Relaxed structures from a DFT study of cleavage through a sheet of Mg on Ir sites in the (111) plane of Ir (Fm-3m); 3.91 Mg per nm² or 1 per 4 primitive cells of the plane, neutral cell, cut between atomic planes 2.22 Å apart

They can include metastable forms, forms that only their symmetry keeps from distorting, and reference structures, such as a clean host or a free molecule. Many lattices were held, and may come from another functional. Learned potentials proposed many of the starting structures, and made any amorphous part.

A slab (27 Ir and 1 Mg atoms), relaxed in r2SCAN with the first 4 atoms held:
28
Lattice="5.4355 0 0 2.7177 4.7073 0 0 0 25.8" pbc="T T F"
Ir 1.359 0.784 12.907
Ir 4.077 0.784 12.907
Ir 2.718 3.138 12.907
Ir 5.436 3.138 12.907
Ir 1.359 0.784 6.299
Ir 4.077 0.784 6.301
Ir 2.718 3.138 6.301
Ir 5.436 3.138 6.301
Ir 2.719 1.569 8.46
Ir 5.435 1.569 8.46
Ir 4.077 3.922 8.46
Ir 6.795 3.922 8.468
Ir 0.002 0.001 10.673
Ir 2.717 0.001 10.673
Ir 1.359 2.352 10.673
Ir 4.077 2.353 10.676
Ir 2.718 1.569 15.132
Ir 5.436 1.569 15.132
Ir 4.077 3.923 15.132
Ir 6.795 3.922 15.106
Ir 0.011 0.006 17.346
Ir 2.708 0.006 17.346
Ir 1.359 2.341 17.346
Ir 4.077 2.353 17.377
Ir 4.077 0.794 19.493
Ir 2.726 3.133 19.493
Ir 5.428 3.133 19.493
Mg 1.359 0.784 19.968

A periodic cell of the crystal with a sheet of the guest (Ir27Mg), relaxed in r2SCAN:
{"group": "R-3m", "cell": {"a": 5.435, "c": 46.72}, "sites": [["Ir", "6c", 0, 0, 0.1428], ["Ir", "6c", 0, 0, 0.2865], ["Ir", "6c", 0, 0, 0.4293], ["Ir", "9e", 0, 0.5, 0], ["Ir", "18h", 0.0002, 0.5001, 0.5715], ["Ir", "18h", 0.0002, 0.5001, 0.8572], ["Ir", "18h", 0.0031, 0.5016, 0.2854], ["Mg", "3a", 0, 0, 0]]}
